Computed values

Task: estimate the r²SCAN with half a core hole result for an O atom (neighbours Zn at 2.02 Å (which has 4 O), In at 2.10 Å (5 O), In at 2.14 Å (4 O), In at 2.19 Å (6 O)) in amorphous InZnO_x (In/Zn = 2/1) (defect-free, melt-quenched sample 6, broadened by 1 eV, energy scale aligned to the experimental peak of ZnO) (remark: such values missed their lab check; a learned potential made the glass).
Answer: oxygen K-edge XAS onset (0.25 Mb cross-section threshold) 531.97 eV, intensity-weighted mean energy of the O K-edge absorption (528–548 eV) 538.40 eV, O K-edge NEXAFS peak position (1st of 2) 534.1 eV and position of the 2nd of 2 oxygen K-edge absorption peaks 538.4 eV

Q: What does DD-PBE0 on HSE06 geometries give for N on O's site next to N on O's site in HfZrO4 (space group Pc) (polar orthorhombic phase, Hf and Zr in alternate (001) planes, charge -1, spin 1/2, on the O site with 2 Hf and 1 Zr at a mean 2.11 Å and the O site with 2 Hf and 2 Zr at a mean 2.19 Å, about C1 symmetry, nucleus: Hf with 6 O at 2.04 to 2.25 Å and 1 N at 2.17 Å, 2.17 Å from the atom with the most spin) (remark: this charge is never the stable one)?
A: The net unpaired spin inside the atomic Voronoi polyhedron is -0.004 electrons.

Task: estimate the r²SCAN+rVV10 result for one He atom in glassy As2Se3 (static, min.-energy site, 1 cell, d(center–nearest atom) = 2.98 Å in pristine glass, min. contact d(He···Se) = 3.08 Å) (remark: a learned potential made the glass).
Answer: highest harmonic frequency of the guest (host atoms fixed) 210 cm^-1 and ω_harm of the guest (2nd highest mode, fixed host) 100 cm^-1

Task: estimate the rev-vdW-DF2 result for the reaction Ir(cyclo[CH2CH2CHCHCH2CHCHCH])(Cp)* → Ir(Cp)* + cyclo[CH2CH2CHCHCH2CHCHCH]* on Ir(100) (remark: this method puts whole depositions too far uphill; an adsorbate's ring lies on the surface, and has nearly left its metal).
Answer: ΔE_r (each adsorbed species calculated separately) -0.70 eV

Q: What does r2SCAN meta-GGA give for wurtzite-type GaN with magnesium substituted on 6.25% and molybdenum on 2.08% of the cation sites (stress-free, one Ga44Mg3MoN48 SQS, homogeneous ferroelectric reversal along the path through the layered-hexagonal nonpolar reference) (remark: not checked against measurements)?
A: The energy barrier for polarization reversal is 418.8 meV per formula unit, the energy of the switched state relative to the initial state, with the dopant sites unchanged is -3.2 meV per formula unit and the spontaneous polarization P_s (half the switched charge along c) is 131.9 μC/cm².

Task: estimate the rev-vdW-DF2//r²SCAN+rVV10 result for the reaction O-InMe2* + H2O2 → O-InMe(OMe)* + H2O (oxidant's insertion; following O-H* + InMe3 → O-InMe2* + CH4; the grafted In is bonded to one O and one OH of the surface) on (101) surface of α-cristobalite SiO2 with 4.9 Q³ silanols per nm² (slab area 1.63 nm² per cell) (remark: not checked against measurements; a higher saddle may lie on the way; other bonds change too; the path ends above the lowest product, and the step's own rise may be far lower).
Answer: overall kinetic barrier (largest E_later − E_earlier over all pairs of states, counting desorption) 1.48 eV

Task: estimate the r²SCAN+rVV10 result for the reaction Si-H* + Sn(iPr)(NMe2)3 → Si-Sn(iPr)(NMe2)2* + HNMe2 (ligand exchange on a hydrogen-ended surface) on Si(100)-(2×1):H (one H per dimer atom) (slab area 1.18 nm² per cell).
Answer: Δμ_z per cell at the TS relative to the surface before reaction (z along the outward normal) 0.79 e Å, Hirshfeld charge on the reacting Si atom in the transition state -0.04 e, Hirshfeld charge on the reacting H atom in the transition state -0.01 e, Hirshfeld charge on the reacting Sn atom in the transition state 0.63 e, Hirshfeld charge on the reacting N atom in the transition state -0.12 e and outward dipole moment change Δμ per cell after the reaction step, relative to the surface before it, excluding any gas-phase product 0.15 e Å

Task: estimate the r2SCAN meta-GGA result for O diffusion along the Σ13 (431)[-111] symmetric tilt grain boundary in fcc Cu (remark: this method missed its lab check).
Answer: excess energy of O on a substitutional site over the most favorable O configuration there 0.00 eV and energy of the O interstitial relative to the lowest-energy O configuration there 0.16 eV

Task: estimate the LAK on r²SCAN geometries result for an O atom (bonded to 3 In at 2.03 to 2.14 Å) in amorphous In-Ga-Zn oxide (In:Ga:Zn = 1:4:1) (defect-free, quenched sample 6) (remark: such values missed their lab check; a learned potential made the glass).
Answer: ¹⁷O quadrupolar coupling constant C_Q 4.98 MHz

Q: What does rev-vdW-DF2 give for the band of the bend of OH bonded to two Hf (the 3rd highest in wavenumber of 4 such; 4 modes per cell) at the reacting site after the step O-H* + HfCl4 → O-HfCl3* + HCl on hydroxylated monoclinic HfO2(001), with 7.6 bridging OH per nm² (1.1 nm² cell) (remark: such values missed their lab check in r2SCAN+rVV10; the product may have lower forms)?
A: The harmonic vibrational frequency (intensity-weighted average) is 746 cm^-1.

Q: What does HSE06 hybrid DFT give for K on In's site in InAl7N8 (space group Cm) (an ordered alloy) (remark: a further charge may be stable)?
A: The max. stable charge state q is 2 e and the q_min (lowest stable charge state) is -2 e.

Task: estimate the PBEsol on rescaled r²SCAN geometries result for an extra H atom in amorphous W36Si14N50 (in one cell, at the most stable site, with nearby atoms N 1.03, Si 2.31, W 2.59 Å away, without zero-point energy) (remark: not checked against measurements; a learned potential made the glass).
Answer: solution energy E_s per dissolved atom at the energetically preferred site, from H2 gas -0.53 eV

Q: What does r²SCAN+rVV10 give for a short-circuited capacitor of tetragonal P4mm KNbO3(001) with Ru-terminated RuAl(001) electrodes (thickness 16 cation planes, NbO2 at the lower interface and KO at the upper, CsCl-type RuAl electrodes at the film's in-plane lattice constant, abrupt interfaces, one domain, P↓ pointing away from the top interface) (remark: not checked against measurements; the electrode is strained by up to 5.8%)?
A: The out-of-plane lattice strain in the center of the film relative to bulk under the same in-plane strain is -0.5 %.

Task: estimate the HSE06 hybrid DFT result for the complex formed by an Al-for-Ge substitution and an Al-for-Ge substitution in rutile germanium dioxide (space group No. 136) (charge -1, spin 1/2, about Cs symmetry, nucleus: O with 2 Ge at 1.86 to 1.87 Å and 1 Al at 1.87 Å, 2.65 Å from the atom with the most spin, mean of 2 alike).
Answer: site-projected net spin of p character (PAW sphere) 0.021 electrons

Q: What does HSE06 hybrid DFT give for the complex formed by a vacancy on the N sublattice and a Be-for-Al substitution in wurtzite aluminum nitride (space group No. 186) (charge +1, spin 1/2, about Cs symmetry, nucleus: Be with 3 N at 1.70 Å, part of the defect, 3.61 Å from the atom with the most spin)?
A: The ⁹Be hyperfine tensor principal value of least absolute size is -0.39 MHz, the ⁹Be hyperfine eigenvalue with the intermediate magnitude is 0.94 MHz and the ⁹Be hyperfine tensor principal value of greatest absolute size is 0.97 MHz.

Q: What does DFT (PBEsol) give for a Gd-for-C substitution in 4H-silicon carbide (space group No. 186) (4H polytype, C k site, charge state +2, 1 unpaired electron, Gd relaxed off-site) (remark: from a small supercell, whose images affect the defect strongly; rough, as its distortion may be an artifact of one k-point)?
A: The on-site IFC of Gd (softest axis) is 8.5 eV/Å², the Gd self-force constant in the principal direction of intermediate stiffness is 19.6 eV/Å² and the on-site IFC of Gd (stiffest axis) is 37.8 eV/Å².